Simulation summary

crystal & space group & method & average volume per atom [Å³/atom] \\
\hline
K2 Li2 S1 Se1 & P4mm & DFT-r2SCAN & 23 \\
Ti2BC & Cmcm & DFT-r2SCAN & 11 \\
yttrium zinc sulfide (Y4ZnS2) & Cmcm & DFT-r2SCAN & 24 \\
Ca2ZrTiAs4 & P2/m & DFT-r2SCAN & 22 \\
Ca3Au2Si4 & C2/m & DFT-r2SCAN & 22 \\
tantalum vanadium antimonide (TaV2Sb) & Ama2 & DFT-r2SCAN & 16 \\
Fe2Al intermetallic & C2/m & DFT-r2SCAN & 13 \\
C12H10Cl2CuN2O5 & P-1 & r²SCAN+rVV10 & 10 \\
TiNi3 intermetallic & P63/mmc & DFT-r2SCAN & 11 \\
strontium rhodium palladium antimonide (Sr2RhPd3Sb4) & P-4m2 & DFT-r2SCAN & 23 \\
V3WMo8 intermetallic & Immm & DFT-r2SCAN & 15 \\
strontium lanthanum nitride (Sr2LaN2) & R-3m & r²SCAN+rVV10 & 25 \\
Rb2 S1 Te1 & Pnma & r²SCAN+rVV10 & 36 \\
At1 Ga1 S1 & P21/c & r²SCAN+rVV10 & 30 \\
Mo5Ge3 & I4/mcm & DFT-r2SCAN & 15 \\
titanium vanadium silicide (Ti4VSi3) & I4/mcm & DFT-r2SCAN & 15 \\